Calculated properties

When W₂V (space group Fmmm) is calculated with PET-OMAD-S (machine-learned potential) (remark: without LO-TO splitting), the highest-frequency Γ mode without LO–TO splitting is 268 cm^-1.